When Ga₂SeTe₂ quintuple layer of α-In₂Se₃ type (Te-Ga-Se-Ga-Te from the top) (lowest form kept from a search in a 1×1 cell, on the polar form's lattice, space group Amm2) is calculated with r2SCAN+rVV10 (remark: not checked against measurements; the polar form has no barrier to reversal; only roughly relaxed, and may have returned to the polar or another known form), the magnitude of ΔV across it is 0.00 V and the vertical distance between the topmost and bottommost atoms is 6.73 angstrom.